DFT results

[r2SCAN] Pd4MgSr2P3 (#115): density of states at the Fermi level = 0.48 per eV per atom
[r2SCAN] CoSc3 (#71): density of states at the Fermi level = 0.90 per eV per atom
[r2SCAN] Al5Ru4Ni (#123): density of states at the Fermi level = 0.65 per eV per atom
[r2SCAN] Rh2Ni3La (#65): density of states at the Fermi level = 1.00 per eV per atom
[r2SCAN] Ag2NiBa6 (#14): density of states at the Fermi level = 0.75 per eV per atom
[r2SCAN+rVV10] La4SiTeSe2 (#10): density of states at the Fermi level = 0.40 per eV per atom
[r2SCAN] GaAu3Ca2Ge4 (#115): density of states at the Fermi level = 0.22 per eV per atom
[r2SCAN] AgCu7 (#123): density of states at the Fermi level = 0.30 per eV per atom
[r2SCAN] GaPd4Mn2Sb (#166): density of states at the Fermi level = 0.38 per eV per atom
[r2SCAN] Ni9HfSc2 (#194): density of states at the Fermi level = 0.83 per eV per atom
[r2SCAN] Ir6SrSi4 (#187): density of states at the Fermi level = 0.28 per eV per atom
[r2SCAN+rVV10] Bi4Ti3Ba (#69): density of states at the Fermi level = 0.34 per eV per atom
[r2SCAN] La2YPt3Ge4 (P-4m2): density of states at the Fermi level = 0.36 per eV per atom
[r2SCAN] In2Cu2Pd3 (#12): density of states at the Fermi level = 0.33 per eV per atom
[r2SCAN] NiBa5 (#8): density of states at the Fermi level = 0.36 per eV per atom
[r2SCAN] Mg7Y2 (#166): density of states at the Fermi level = 0.67 per eV per atom